Relaxed structures from a DFT study of interstitial Ta at the Frank partial of vacancy type in Si (Fd-3m)

They can include metastable forms and reference structures, such as a clean host or a free molecule. Learned potentials proposed many of the starting structures, and made any amorphous part.

The defect in the dipole's cell (Si616Ta, charge -1), relaxed in r2SCAN:
617
Lattice="21.269 -20.057 -2.2998 19.0102 20.057 1.6686 0 0 15.3992" pbc="T T T"
Si 34.034 -6.061 -0.571
Si 34.04 -3.669 -0.586
Si 29.523 -3.4 -0.554
Si 36.269 -2.788 -0.601
Si 31.859 -7.07 -0.545
Si 22.988 -13.392 -0.353
Si 23.018 -11.044 -0.362
Si 29.713 -10.606 -0.446
Si 25.243 -10.186 -0.395
Si 25.266 -7.837 -0.401
Si 20.743 -7.293 -0.36
Si 27.448 -6.873 -0.442
Si 20.738 -4.987 -0.363
Si 27.44 -4.53 -0.429
Si 22.94 -4.216 -0.374
Si 18.614 -1.134 -0.388
Si 18.432 -17.277 -0.309
Si 20.704 -16.526 -0.327
Si 20.734 -14.177 -0.327
Si 16.19 -13.305 -0.279
Si 16.205 -10.945 -0.279
Si 18.485 -10.331 -0.321
Si 18.504 -8.014 -0.335
Si 14.023 -6.869 -0.286
Si 14.041 -4.538 -0.329
Si 16.348 -4.164 -0.35
Si 22.801 -1.935 -0.321
Si 11.758 -9.695 -0.173
Si 11.732 -7.311 -0.15
Si 24.93 -1.142 -0.246
Si 24.697 1.112 -0.212
Si 7.356 -6.041 -0.07
Si 7.39 -3.627 -0.033
Si 9.661 -2.881 -0.041
Si 0.564 0.392 0.036
Si 2.813 -0.378 0.055
Si 7.311 0.441 0.138
Si 9.547 -0.347 0.244
Si 32.913 -2.884 1.342
Si 13.189 -1.365 1.267
Si 33.038 -0.439 1.276
Si 39.695 -0.377 1.323
Si 30.824 0.31 1.285
Si 37.447 0.394 1.309
Si 30.733 -6.357 1.398
Si 30.743 -3.943 1.384
Si 15.468 -1.137 1.418
Si 32.884 3.685 1.401
Si 32.93 6.098 1.441
Si 26.367 -13.261 1.542
Si 26.395 -10.887 1.527
Si 28.578 -9.893 1.488
Si 28.612 -7.508 1.48
Si 24.136 -7.125 1.533
Si 24.15 -4.789 1.541
Si 26.341 -3.816 1.515
Si 19.635 -1.916 1.543
Si 15.437 1.128 1.516
Si 30.61 2.992 1.473
Si 21.856 -17.286 1.595
Si 24.115 -16.49 1.581
Si 17.318 -14.119 1.636
Si 24.137 -14.128 1.569
Si 19.594 -13.419 1.605
Si 19.625 -11.078 1.6
Si 21.88 -10.309 1.568
Si 21.907 -7.974 1.561
Si 15.113 -7.739 1.633
Si 17.403 -7.234 1.593
Si 17.427 -4.937 1.576
Si 19.646 -4.221 1.564
Si 12.968 -3.649 1.594
Si 26.294 -1.48 1.608
Si 21.781 -1.145 1.589
Si 21.715 1.156 1.642
Si 17.545 1.949 1.581
Si 23.967 4.199 1.625
Si 26.276 4.562 1.606
Si 19.564 5.008 1.65
Si 26.267 6.908 1.599
Si 28.535 7.44 1.566
Si 21.788 8.043 1.644
Si 28.507 9.805 1.564
Si 21.8 10.362 1.649
Si 24.08 10.989 1.618
Si 24.092 13.35 1.632
Si 12.84 -10.628 1.732
Si 15.113 -10.082 1.653
Si 28.054 0.208 1.739
Si 23.859 1.929 1.746
Si 17.364 4.228 1.666
Si 12.776 4.416 1.734
Si 19.55 7.314 1.666
Si 14.992 7.803 1.71
Si 15.022 10.163 1.718
Si 17.249 11.043 1.687
Si 17.276 13.396 1.691
Si 19.531 14.189 1.669
Si 19.557 16.54 1.681
Si 21.831 17.295 1.671
Si 8.408 -6.97 1.848
Si 10.657 -6.357 1.8
Si 10.663 -3.941 1.843
Si 12.803 6.792 1.752
Si 10.566 10.586 1.773
Si 3.972 -3.546 1.92
Si 6.244 -2.796 1.909
Si 10.693 3.142 1.933
Si 6.227 3.659 1.94
Si 6.238 6.051 1.913
Si 8.418 7.048 1.879
Si 6.192 -0.384 2.038
Si 3.954 0.409 1.991
Si 3.99 2.801 1.954
Si 10.565 0.677 2.225
Si 29.79 -0.767 3.113
Si 12.609 -0.12 3.134
Si 36.345 -0.393 3.244
Si 34.123 0.404 3.216
Si 31.868 -7.083 3.319
Si 34.039 -6.06 3.281
Si 34.046 -3.665 3.267
Si 29.618 -3.2 3.308
Si 36.279 -2.789 3.251
Si 34.026 2.823 3.307
Si 36.295 3.571 3.292
Si 29.715 -10.609 3.408
Si 27.477 -6.805 3.413
Si 27.513 -4.43 3.424
Si 16.467 -1.898 3.362
Si 14.224 1.582 3.433
Si 29.623 4.045 3.398
Si 29.623 6.446 3.443
Si 31.873 7.043 3.38
Si 18.433 -17.276 3.543
Si 20.706 -16.523 3.524
Si 20.738 -14.172 3.525
Si 22.993 -13.385 3.498
Si 23.026 -11.033 3.489
Si 18.482 -10.335 3.529
Si 25.254 -10.164 3.456
Si 18.504 -8.016 3.514
Si 25.29 -7.806 3.452
Si 20.744 -7.29 3.488
Si 20.744 -4.981 3.484
Si 14.04 -4.542 3.52
Si 16.346 -4.166 3.499
Si 22.947 -4.204 3.467
Si 22.85 -1.917 3.489
Si 18.611 -1.136 3.454
Si 24.986 -1.111 3.509
Si 18.553 1.164 3.506
Si 27.332 3.676 3.539
Si 25.177 7.777 3.529
Si 25.172 10.125 3.532
Si 27.437 10.71 3.499
Si 16.183 -13.318 3.57
Si 16.2 -10.954 3.57
Si 14.021 -6.874 3.563
Si 24.957 1.153 3.626
Si 20.694 1.937 3.554
Si 13.977 3.866 3.632
Si 20.664 4.244 3.565
Si 16.166 4.819 3.601
Si 22.884 4.964 3.556
Si 16.16 7.146 3.625
Si 22.889 7.264 3.564
Si 18.385 7.997 3.596
Si 18.401 10.33 3.606
Si 20.654 11.102 3.579
Si 13.906 13.254 3.649
Si 20.679 13.442 3.589
Si 16.13 14.137 3.621
Si 22.955 14.148 3.564
Si 16.148 16.502 3.62
Si 18.407 17.302 3.61
Si 11.76 -9.703 3.675
Si 11.731 -7.317 3.699
Si 27.259 1.355 3.655
Si 11.667 7.484 3.691
Si 11.703 9.872 3.692
Si 13.881 10.878 3.652
Si 7.353 -6.035 3.785
Si 7.387 -3.622 3.82
Si 9.66 -2.88 3.809
Si 9.559 6.317 3.803
Si 2.814 -0.377 3.906
Si 0.566 0.394 3.889
Si 7.363 2.875 3.869
Si 9.548 3.888 3.852
Si 7.309 0.441 3.989
Si 9.545 -0.346 4.095
Si 30.772 0.347 5.019
Si 13.188 -1.367 5.115
Si 32.997 -0.431 5.107
Si 30.731 -6.351 5.248
Si 30.754 -3.93 5.221
Si 32.919 -2.874 5.192
Si 39.71 -0.378 5.185
Si 37.47 0.396 5.177
Si 28.577 -9.888 5.337
Si 28.615 -7.5 5.328
Si 15.467 -1.137 5.265
Si 30.615 2.913 5.268
Si 32.884 3.656 5.252
Si 32.918 6.079 5.286
Si 21.852 -17.286 5.449
Si 24.112 -16.489 5.433
Si 24.137 -14.127 5.42
Si 26.367 -13.259 5.392
Si 19.621 -11.083 5.449
Si 26.395 -10.884 5.377
Si 21.875 -10.314 5.417
Si 21.9 -7.981 5.41
Si 17.4 -7.238 5.441
Si 24.126 -7.135 5.382
Si 17.425 -4.939 5.423
Si 24.131 -4.807 5.387
Si 19.645 -4.222 5.409
Si 26.32 -3.858 5.365
Si 12.967 -3.651 5.443
Si 19.649 -1.916 5.374
Si 21.801 -1.149 5.406
Si 15.432 1.127 5.36
Si 17.538 1.949 5.421
Si 26.269 6.91 5.446
Si 28.554 7.381 5.382
Si 28.519 9.764 5.399
Si 17.312 -14.124 5.488
Si 19.59 -13.422 5.454
Si 15.108 -10.091 5.503
Si 15.109 -7.746 5.482
Si 26.109 -1.561 5.49
Si 21.745 1.152 5.463
Si 23.9 1.906 5.524
Si 17.365 4.228 5.512
Si 23.961 4.183 5.476
Si 26.26 4.574 5.455
Si 19.565 5.008 5.494
Si 19.548 7.315 5.514
Si 21.786 8.044 5.492
Si 21.798 10.363 5.497
Si 17.249 11.043 5.537
Si 24.078 10.988 5.463
Si 17.276 13.396 5.542
Si 24.091 13.35 5.48
Si 19.531 14.189 5.52
Si 19.558 16.54 5.532
Si 21.831 17.297 5.521
Si 12.835 -10.642 5.581
Si 10.658 -6.361 5.648
Si 12.777 4.416 5.584
Si 12.803 6.792 5.602
Si 14.992 7.802 5.56
Si 15.023 10.161 5.569
Si 10.57 10.577 5.631
Si 8.411 -6.984 5.69
Si 10.663 -3.943 5.691
Si 27.74 0.14 5.715
Si 8.418 7.046 5.731
Si 3.971 -3.545 5.77
Si 6.242 -2.793 5.761
Si 3.95 0.409 5.845
Si 3.989 2.801 5.806
Si 10.694 3.141 5.783
Si 6.226 3.658 5.792
Si 6.238 6.05 5.765
Si 6.19 -0.382 5.891
Si 10.568 0.677 6.075
Si 29.704 -0.671 6.848
Si 12.611 -0.122 6.983
Si 34.038 -6.055 7.13
Si 34.046 -3.657 7.12
Si 29.592 -3.149 7.113
Si 36.279 -2.79 7.104
Si 36.32 -0.394 7.088
Si 34.086 0.401 7.059
Si 36.289 3.568 7.144
Si 31.868 -7.078 7.166
Si 16.476 -1.898 7.204
Si 34.018 2.818 7.167
Si 29.626 3.977 7.245
Si 31.866 7.025 7.228
Si 22.99 -13.385 7.348
Si 23.024 -11.033 7.338
Si 29.714 -10.605 7.256
Si 25.254 -10.162 7.306
Si 25.289 -7.802 7.3
Si 20.735 -7.299 7.337
Si 27.48 -6.801 7.262
Si 20.731 -4.992 7.333
Si 27.511 -4.424 7.269
Si 16.346 -4.166 7.346
Si 22.93 -4.217 7.317
Si 18.623 -1.137 7.291
Si 18.555 1.162 7.337
Si 14.226 1.581 7.282
Si 29.622 6.401 7.279
Si 27.444 10.687 7.335
Si 18.416 -17.277 7.401
Si 20.696 -16.525 7.377
Si 20.733 -14.174 7.376
Si 16.175 -13.324 7.421
Si 16.194 -10.961 7.42
Si 18.476 -10.342 7.379
Si 18.496 -8.023 7.364
Si 14.02 -6.876 7.411
Si 14.04 -4.543 7.369
Si 22.765 -1.936 7.354
Si 24.873 -1.118 7.4
Si 20.696 1.935 7.37
Si 27.318 3.683 7.382
Si 20.659 4.242 7.411
Si 16.169 4.817 7.45
Si 22.875 4.962 7.4
Si 22.89 7.262 7.407
Si 25.176 7.786 7.371
Si 18.385 7.996 7.445
Si 25.171 10.129 7.378
Si 20.654 11.102 7.429
Si 20.678 13.442 7.439
Si 22.954 14.15 7.412
Si 11.759 -9.708 7.523
Si 11.73 -7.32 7.547
Si 24.841 1.148 7.49
Si 13.98 3.864 7.481
Si 16.161 7.144 7.475
Si 11.67 7.48 7.544
Si 11.708 9.866 7.547
Si 18.401 10.329 7.455
Si 13.883 10.878 7.503
Si 13.909 13.255 7.502
Si 16.134 14.135 7.474
Si 16.152 16.499 7.475
Si 18.41 17.301 7.463
Si 7.356 -6.041 7.628
Si 27.119 1.381 7.576
Si 7.39 -3.626 7.666
Si 9.661 -2.881 7.658
Si 7.365 2.875 7.72
Si 9.55 3.887 7.703
Si 9.561 6.315 7.654
Si 2.814 -0.378 7.763
Si 0.566 0.394 7.752
Si 7.312 0.441 7.839
Si 9.548 -0.347 7.944
Si 30.695 0.347 8.849
Si 32.94 -0.429 8.947
Si 30.724 -3.901 9.047
Si 32.9 -2.872 9.039
Si 13.199 -1.367 8.964
Si 39.684 -0.377 9.038
Si 37.429 0.393 9.035
Si 30.722 -6.332 9.082
Si 15.48 -1.137 9.113
Si 32.867 3.647 9.112
Si 32.91 6.07 9.14
Si 26.366 -13.259 9.24
Si 26.395 -10.883 9.225
Si 28.576 -9.887 9.185
Si 28.614 -7.498 9.177
Si 24.121 -7.14 9.23
Si 24.12 -4.812 9.235
Si 26.308 -3.865 9.209
Si 19.617 -1.921 9.236
Si 15.44 1.128 9.206
Si 30.595 2.899 9.155
Si 28.556 7.36 9.226
Si 28.52 9.75 9.241
Si 21.853 -17.287 9.295
Si 24.113 -16.489 9.28
Si 17.303 -14.127 9.341
Si 24.137 -14.127 9.269
Si 19.583 -13.426 9.305
Si 19.617 -11.086 9.299
Si 21.872 -10.318 9.267
Si 21.895 -7.985 9.258
Si 15.106 -7.748 9.331
Si 17.396 -7.24 9.291
Si 17.42 -4.943 9.273
Si 19.638 -4.226 9.26
Si 12.97 -3.65 9.292
Si 26.062 -1.574 9.335
Si 21.759 -1.149 9.278
Si 21.672 1.151 9.311
Si 17.548 1.947 9.264
Si 23.947 4.192 9.326
Si 26.246 4.594 9.294
Si 19.565 5.006 9.344
Si 26.262 6.925 9.288
Si 21.787 8.04 9.338
Si 21.8 10.361 9.345
Si 24.077 10.995 9.308
Si 24.091 13.354 9.327
Si 12.831 -10.643 9.431
Si 15.105 -10.092 9.353
Si 23.803 1.921 9.374
Si 17.366 4.225 9.362
Si 12.78 4.411 9.434
Si 19.549 7.313 9.361
Si 14.994 7.8 9.41
Si 15.025 10.16 9.42
Si 17.251 11.042 9.388
Si 17.278 13.395 9.394
Si 19.532 14.189 9.371
Si 19.557 16.54 9.385
Si 21.831 17.295 9.373
Si 8.413 -6.982 9.535
Si 10.659 -6.359 9.496
Si 10.665 -3.942 9.54
Si 27.678 0.132 9.537
Si 12.807 6.786 9.453
Si 10.57 10.579 9.478
Si 3.973 -3.548 9.621
Si 6.245 -2.796 9.609
Si 10.697 3.139 9.632
Si 6.228 3.659 9.641
Si 6.239 6.052 9.614
Si 8.419 7.048 9.579
Si 6.195 -0.385 9.739
Si 3.958 0.409 9.695
Si 3.991 2.801 9.655
Si 10.573 0.675 9.925
Si 29.622 -0.693 10.689
Si 12.619 -0.12 10.831
Si 36.26 -0.392 10.946
Si 33.997 0.391 10.934
Si 31.862 -7.081 10.998
Si 34.031 -6.057 10.975
Si 34.027 -3.661 10.97
Si 29.562 -3.153 10.954
Si 36.26 -2.79 10.955
Si 33.981 2.814 11.041
Si 36.264 3.562 11.003
Si 29.715 -10.611 11.1
Si 25.285 -7.807 11.148
Si 27.472 -6.808 11.11
Si 27.498 -4.433 11.113
Si 16.471 -1.898 11.064
Si 14.238 1.58 11.133
Si 29.618 6.391 11.135
Si 31.86 7.024 11.08
Si 18.423 -17.279 11.242
Si 20.699 -16.525 11.222
Si 20.733 -14.175 11.223
Si 22.99 -13.386 11.196
Si 23.023 -11.035 11.187
Si 18.48 -10.335 11.229
Si 25.251 -10.165 11.155
Si 18.498 -8.018 11.213
Si 20.736 -7.297 11.187
Si 20.729 -4.992 11.184
Si 14.041 -4.541 11.219
Si 16.347 -4.166 11.198
Si 22.927 -4.219 11.169
Si 22.753 -1.939 11.213
Si 18.616 -1.136 11.16
Si 18.535 1.163 11.198
Si 20.67 1.939 11.235
Si 27.305 3.717 11.212
Si 29.617 3.972 11.155
Si 25.17 7.803 11.213
Si 25.168 10.141 11.223
Si 27.443 10.691 11.176
Si 16.179 -13.307 11.274
Si 16.199 -10.948 11.272
Si 14.021 -6.873 11.262
Si 24.858 -1.119 11.26
Si 24.762 1.147 11.311
Si 27.012 1.435 11.308
Si 13.981 3.862 11.332
Si 20.658 4.245 11.265
Si 16.17 4.815 11.3
Si 22.876 4.965 11.258
Si 16.163 7.142 11.325
Si 22.888 7.265 11.26
Si 18.388 7.994 11.295
Si 18.403 10.327 11.306
Si 20.656 11.1 11.278
Si 13.907 13.256 11.35
Si 20.68 13.439 11.289
Si 16.132 14.136 11.324
Si 22.956 14.146 11.264
Si 16.146 16.501 11.329
Si 18.404 17.302 11.315
Si 11.76 -9.701 11.372
Si 11.731 -7.314 11.397
Si 11.671 7.477 11.39
Si 11.709 9.862 11.391
Si 13.883 10.878 11.351
Si 7.357 -6.042 11.476
Si 7.391 -3.627 11.516
Si 9.662 -2.881 11.508
Si 9.562 6.314 11.501
Si 2.815 -0.379 11.606
Si 0.567 0.393 11.591
Si 7.366 2.874 11.568
Si 9.55 3.886 11.551
Si 7.315 0.44 11.687
Si 9.551 -0.348 11.794
Si 13.192 -1.365 12.816
Si 32.846 -0.452 12.836
Si 30.512 0.136 12.771
Si 30.723 -6.355 12.918
Si 30.714 -3.936 12.882
Si 32.887 -2.888 12.9
Si 39.69 -0.379 12.872
Si 37.439 0.392 12.862
Si 28.577 -9.897 13.03
Si 28.612 -7.514 13.019
Si 15.471 -1.137 12.968
Si 32.854 3.685 12.992
Si 32.918 6.09 12.993
Si 21.853 -17.287 13.142
Si 24.113 -16.491 13.128
Si 24.136 -14.129 13.117
Si 26.366 -13.263 13.089
Si 19.621 -11.081 13.148
Si 26.393 -10.889 13.073
Si 21.875 -10.314 13.116
Si 21.899 -7.98 13.108
Si 17.402 -7.234 13.142
Si 24.125 -7.134 13.079
Si 17.425 -4.937 13.125
Si 24.128 -4.802 13.086
Si 19.644 -4.222 13.114
Si 26.316 -3.844 13.056
Si 12.97 -3.65 13.143
Si 19.634 -1.916 13.098
Si 21.781 -1.145 13.149
Si 15.441 1.127 13.066
Si 17.548 1.948 13.131
Si 26.254 4.635 13.121
Si 26.255 6.958 13.131
Si 28.548 7.393 13.065
Si 28.518 9.771 13.087
Si 17.313 -14.121 13.186
Si 19.59 -13.422 13.153
Si 15.113 -10.079 13.204
Si 15.112 -7.737 13.183
Si 26.078 -1.537 13.192
Si 27.683 0.205 13.167
Si 21.666 1.156 13.169
Si 23.797 1.928 13.23
Si 30.565 3.056 13.155
Si 17.365 4.226 13.215
Si 23.958 4.198 13.185
Si 19.564 5.006 13.198
Si 19.55 7.313 13.215
Si 21.788 8.043 13.191
Si 21.8 10.362 13.197
Si 17.251 11.041 13.237
Si 24.08 10.988 13.165
Si 24.093 13.349 13.18
Si 17.277 13.394 13.243
Si 19.533 14.188 13.22
Si 19.558 16.538 13.233
Si 21.832 17.294 13.222
Si 12.838 -10.623 13.283
Si 10.659 -6.359 13.347
Si 12.779 4.413 13.284
Si 12.805 6.789 13.303
Si 14.994 7.801 13.259
Si 15.024 10.16 13.268
Si 10.568 10.577 13.317
Si 8.411 -6.98 13.387
Si 10.665 -3.942 13.391
Si 8.419 7.045 13.426
Si 3.974 -3.547 13.47
Si 6.245 -2.797 13.458
Si 3.956 0.408 13.541
Si 3.99 2.8 13.503
Si 10.695 3.14 13.482
Si 6.228 3.657 13.489
Si 6.238 6.05 13.462
Si 6.194 -0.385 13.587
Si 10.569 0.676 13.775
Si 29.396 -1.096 14.348
Si 12.613 -0.12 14.683
Si 34.053 0.403 14.732
Si 36.295 -0.391 14.772
Si 36.287 3.568 14.845
Si 16.47 -1.896 14.914
Si 34.017 2.822 14.867
Si 31.869 7.05 14.934
Ta 29.33 1.311 14.98
Si 26.889 1.502 14.99
Si 14.23 1.581 14.986
Si 27.335 3.771 15.021
Si 29.658 4.19 15.004
Si 29.592 6.546 15.03
Si 27.441 10.695 15.031
Si 18.554 1.166 15.061
Si 20.695 1.94 15.109
Si 20.658 4.245 15.118
Si 22.874 4.968 15.108
Si 22.89 7.267 15.112
Si 25.177 7.786 15.082
Si 18.387 7.995 15.146
Si 25.171 10.129 15.084
Si 20.656 11.101 15.129
Si 20.68 13.44 15.139
Si 22.957 14.147 15.114
Si 13.979 3.864 15.183
Si 16.168 4.818 15.152
Si 16.162 7.144 15.175
Si 11.668 7.484 15.24
Si 11.703 9.872 15.24
Si 18.403 10.328 15.156
Si 13.881 10.88 15.199
Si 13.904 13.257 15.196
Si 16.129 14.136 15.171
Si 16.145 16.501 15.172
Si 18.405 17.301 15.16
Si 7.364 2.875 15.418
Si 9.549 3.888 15.401
Si 9.56 6.317 15.351
